Simulation summary

- H_i in a-In-Zn-O (In:Zn = 2:1), 168-atom cell, configuration 5: HISS + transition-state theory with r2SCAN prefactors (remark: a learned potential made the glass; the activation energy is too high, to judge by measurements) log10 of the Arrhenius prefactor of the diffusivity in cm²/s for charge +1 between 100 and 400 °C -0.8
- O-site vacancy in the amorphous phase of In2O3, 180-atom cell, configuration 7: HSE06 + transition-state theory with r2SCAN prefactors (remark: a learned potential made the glass; not checked against measurements; corrected for the glass's own relaxation) log10 of the Arrhenius prefactor of the diffusivity in cm²/s for charge +2 between 100 and 400 °C 0.4
- H interstitial in 10:1:1 (In:Ga:Zn) amorphous In-Ga-Zn oxide, 177-atom cell, configuration 1: HISS + transition-state theory with r2SCAN prefactors (remark: a learned potential made the glass; the activation energy is too high, to judge by measurements) log10 of the Arrhenius prefactor of the diffusivity in cm²/s for charge +1 between 100 and 400 °C -1.1
- H_i in a-Ga-Zn-O (Ga:Zn = 2:1), 168-atom cell, configuration 8: HSE06 + transition-state theory with r2SCAN prefactors (remark: a learned potential made the glass; the activation energy is too high, to judge by measurements) log10 of the Arrhenius prefactor of the diffusivity in cm²/s for charge +1 between 100 and 400 °C -1.4
- interstitial H in amorphous In-Zn oxide (In:Zn = 1:5), 150-atom sample no. 4: HISS + transition-state theory with r2SCAN prefactors (remark: a learned potential made the glass; the activation energy is too high, to judge by measurements) log10 of the Arrhenius prefactor of the diffusivity in cm²/s for charge +1 between 100 and 400 °C -3.0
- interstitial H in amorphous In-Ga-Zn oxide (In:Ga:Zn = 5:1:3), 168-atom sample no. 2: HSE06 (relaxed in HSE06) + transition-state theory with r2SCAN prefactors (remark: a learned potential made the glass; the activation energy is too high, to judge by measurements) log10 of the Arrhenius prefactor of the diffusivity in cm²/s for charge +1 between 100 and 400 °C -0.6